1. amorphous Si$_{40}$O$_{40}$N$_{18}$C$_{10}$H$_{14}$ cell representing SiOCN with 11 at.% H, reaction Si-C + HCl → Si-Cl + H-C of one molecule with one Si-C bond, one low-TS site: 2.03 Å Si–C bond, target Si with 1 O, 1 N and 2 C nearest neighbours, departing C with 4 Si nearest neighbours at angles of 99°, 115° and 116° to the bond: transition-state theory on r2SCAN+rVV10 (remark: not checked against measurements; the glass is a bond-switching model; the highest of 2 saddles; no tunnelling or back reaction) log10 of the prefactor in s⁻¹ (including the zero-point term, 25 °C) 13.1, log10 of the rate constant in s⁻¹ (once the molecule is beside the bond, 400 °C) 1.9, log10 of the rate per bond in s⁻¹ (in equilibrium with the gas at 1 bar, 400 °C) -0.8, log10 of the prefactor in s⁻¹ (including the zero-point term, 400 °C) 12.4, log10 of the rate constant in s⁻¹ (once the molecule is beside the bond, 900 °C) 6.2, log10 of the rate per bond in s⁻¹ (in equilibrium with the gas at 1 bar, 900 °C) 2.1